DFT results

With DFT (LDA), we obtain for a (001)-oriented tetragonal Nb2Sn surface in I4/mmm (18.1 Å thick film) a surface energy of 3.44 J m⁻².
With DFT-PBEsol, we obtain for tetragonal MgMoZr2 in P4/mmm an atomic volume of 19.9 Å3/atom.
With DFT-r2SCAN, we obtain for Si substituting for Ga in Sr3TaGa2O9 in P-3m1 (1 in 4) a unit-cell parameter a of 5.489 Å, a c of 6.779 Å, a ⟨d⟩ from the doped site to its 6 NNs of 1.820 Å and a volume change per atom of -3.242 %.
With rMS-RPBEl, we obtain for substitutional gallium on the aluminum site (next to 11 Al and 1 Ge) in tetragonal Al8Ge in I4/mmm (site fraction 1/24) a density of states N(E) averaged over approximately EF ± 0.4 eV of 0.423 states/eV per atom.
Calculations on Te substituting for S in Zr2S in P-3m1 (1 in 9) with DFT-PBEsol yield an energy of substitution of 3.31 eV.
Calculations on a neutral vacancy on the oxygen sublattice (site 1 of 2) in orthorhombic Cu3La4O4S4 in Fmm2 (30-atom supercell, referenced to the pure elements) with DFT-HSE06 (remark: doubtful: it includes the strain energy of another functional's geometry) yield a formation energy of 2.19 eV.
With rMS-RPBEl, we obtain for a neutral vacancy on the sulfur sublattice (2-fold site) in rhombohedral Bi2GeMnS6 in R3 (30-atom supercell) (remark: not the ground state; doubtful: the cells may differ in a second way, such as a distortion that only some of them made, so their differences needn't come from the stated change) a net spin magnetisation per cell of 13 Bohr magnetons and a maximum local spin moment of 4.260 Bohr magnetons.
With DFT (LDA), we obtain for the (001) surface of AuCu3In in Imma (6.4 Å film) a density of states N(E) averaged over approximately EF ± 0.2 eV of 0.295 states/eV per atom.